r²SCAN gives scheelite-type LuVO4 (space group I41/a) (-3.6% biaxial strain in the (110) plane, other dimensions held) a strain energy of 39.08 meV per atom and a half-trace of the in-plane stress tensor (compression negative) of -15.16 GPa.
PET-OMat-S (machine-learned potential) gives CaZrSiGeO₇ (space group P1) (biaxially strained by -2.4% in the (001) plane) a strain energy of 10.09 meV per atom and a half-trace of the in-plane stress tensor (compression negative) of -5.129 GPa.
r²SCAN gives Ba₂NiPtRu₂Ge₄ (space group P-4m2) ((001) biaxial strain, ε∥ = +2.25%, ε⊥ = 0) (remark: doubtful) a strain energy of 12.80 meV per atom.
PBEsol gives Mg₇CdSi₄ (space group P-43m) (+0.75% shear, axes [110] and [001]) a strain energy of 0.141 meV per atom and a shear stress τ of 0.299 GPa.
PET-OMat-S (machine-learned potential) gives Co₃NiCu₂ (space group P4mm) ((001) biaxial strain, ε∥ = +1%, ε⊥ = 0) a strain energy of 2.537 meV per atom and a half-trace of the in-plane stress tensor (compression negative) of 3.568 GPa.
HSE06+D3 predicts that C6H3I2NSe3 (space group P-1) (+3% uniaxial strain along [010], other dimensions held) has a strain energy of 0.361 meV per atom and a uniaxial stress (tension positive) of 0.303 GPa.
PET-OMAD-S (machine-learned potential) predicts that Y₄Au₃Zn (space group P4/mmm) ((001) biaxial strain, ε∥ = -3%, ε⊥ = 0) has a strain energy of 23.92 meV per atom and a half-trace of the in-plane stress tensor (compression negative) of -6.109 GPa.
PET-OMAD-S (machine-learned potential) gives La₂Pd₃CuGa₄ (space group P-4m2) (under uniaxial strain of -2.4% in the [100] direction, other dimensions fixed) a strain energy of 3.828 meV per atom and a uniaxial stress (tension positive) of -2.765 GPa.
PBEsol predicts that SiGe (space group P-6m2) (biaxially strained by -1.5% in the (10-10) plane) has a strain energy of 5.785 meV per atom and a half-trace of the in-plane stress tensor (compression negative) of -2.915 GPa.
MACE-MPA-0 (machine-learned potential) gives Ta₇Pt₆ (space group R-3m) (uniaxially strained by -0.5% along [11-20]) a strain energy of 0.356 meV per atom and a uniaxial stress (tension positive) of -1.407 GPa.
PET-OMAD-S (machine-learned potential) gives Cd₂SeTe (space group P3m1) ((11-20) biaxial strain, ε∥ = +3%, ε⊥ = 0) a strain energy of 16.52 meV per atom and a half-trace of the in-plane stress tensor (compression negative) of 2.665 GPa.
PET-MAD-S 1.6 (machine-learned potential) predicts that Be2Zn2STe3 (space group R3m) (+2.25% shear strain between [11-20] and [0001]) has a strain energy of 1.126 meV per atom and a shear stress τ of 0.687 GPa.
r2SCAN+D4 predicts that 36H-SiC (space group P3m1) (+1.5% uniaxial strain along [0001]) has a strain energy of 4.041 meV per atom and a uniaxial stress (tension positive) of 8.335 GPa.
PET-MAD-S 1.6 (machine-learned potential) gives ZrCu₃S₄ (space group P-43m) (biaxially strained by -1% in the (001) plane) a strain energy of 1.179 meV per atom and a half-trace of the in-plane stress tensor (compression negative) of -0.903 GPa.
rigid-ion Morse (force field) predicts that MgZnO₂ (space group P3m1) (uniaxially strained by +3% along [11-20]) has a strain energy of 2.704 meV per atom and a uniaxial stress (tension positive) of 2.340 GPa.
PET-OMAD-S (machine-learned potential) predicts that LaLiCdAs₂ (space group P3m1) (biaxially strained by -1.5% in the (0001) plane) has a strain energy of 3.749 meV per atom and a half-trace of the in-plane stress tensor (compression negative) of -1.677 GPa.
PBEsol gives Cd₄Zn₄Se₇Te (space group P3m1) (+2.25% shear, axes [11-20] and [0001]) a strain energy of 0.608 meV per atom and a shear stress τ of 0.337 GPa.
PBEsol gives Pt3O4 (space group Pm-3n) (-1.5% uniaxial strain along [001], other dimensions held) a strain energy of 3.342 meV per atom and a uniaxial stress (tension positive) of -5.364 GPa.
SevenNet-l3i5 (machine-learned potential) predicts that RhNi₄ (space group I4/mmm) (biaxially strained by -2% in the (001) plane) has a strain energy of 4.857 meV per atom and a half-trace of the in-plane stress tensor (compression negative) of -3.607 GPa.
rVV10 gives TaNbI₆Br₂ (space group C2) (uniaxially strained by +1.5% along [010]) a strain energy of 1.451 meV per atom and a uniaxial stress (tension positive) of 0.883 GPa.
MEAM (force field) predicts that Mn₃CoNi₄ (space group P4/mmm) ((001) biaxial strain, ε∥ = +3%, ε⊥ = 0) has a strain energy of 21.85 meV per atom and a half-trace of the in-plane stress tensor (compression negative) of 9.407 GPa.
EAM (force field) predicts that wolfram (W) (uniaxially strained by -1% along [110]) has a strain energy of 2.007 meV per atom and a uniaxial stress (tension positive) of -4.158 GPa.
PET-OMat-S (machine-learned potential) predicts that La₂Pt₃Ag₃ (space group Amm2) (biaxially strained by +2.4% in the (001) plane) has a strain energy of 8.860 meV per atom and a half-trace of the in-plane stress tensor (compression negative) of 2.401 GPa.
Tersoff (force field) gives CSi₅ (space group C222) (biaxially strained by +1.5% in the (010) plane) a strain energy of 4.574 meV per atom and a half-trace of the in-plane stress tensor (compression negative) of 3.022 GPa.
r2SCAN+D3(BJ)-ATM predicts that Na2H11PO8 (space group Pmn21) (-1.5% uniaxial strain along [100]) has a strain energy of 0.286 meV per atom and a uniaxial stress (tension positive) of -0.659 GPa.
PET-MAD-S 1.6 (machine-learned potential) gives WCr10 (space group C2/m) (+1% biaxial strain in the (010) plane, other dimensions held) a strain energy of 3.397 meV per atom and a half-trace of the in-plane stress tensor (compression negative) of 4.523 GPa.
PBEsol predicts that Mg2TiO4 (space group Imma) (-2.4% biaxial strain in the (010) plane, other dimensions held) (remark: doubtful: two programs disagree under PBEsol) has a strain energy of 14.45 meV per atom.
PBEsol gives LiLuCl4 (space group I41/a) (+2.4% biaxial strain in the (100) plane) a strain energy of 4.677 meV per atom and a half-trace of the in-plane stress tensor (compression negative) of 1.769 GPa.
MACE-MPA-0 (machine-learned potential) predicts that VSiC2 (space group P3m1) (+1% uniaxial strain along [11-20]) has a strain energy of 0.795 meV per atom and a uniaxial stress (tension positive) of 2.314 GPa.
rigid-ion Morse (force field) gives Gd2Sn2O7 (space group Fd-3m) (+5.4% shear strain between [110] and [001]) a strain energy of 10.55 meV per atom and a shear stress τ of 4.655 GPa.
PBEsol predicts that Sc3CuSiS7 (space group P63) (+1.12% shear strain between [1-100] and [11-20]) has a strain energy of 0.305 meV per atom and a shear stress τ of 0.495 GPa.
LDA predicts that Cr2FeGaN (space group P4/mmm) (-1.2% biaxial strain in the (001) plane) has a strain energy of 5.750 meV per atom and a half-trace of the in-plane stress tensor (compression negative) of -7.633 GPa.